First-principles data

HSE06 gives a two-dimensional structure of ordered GaTe0.5Se0.25S0.25 a VBM depth below vacuum of 6.00 eV.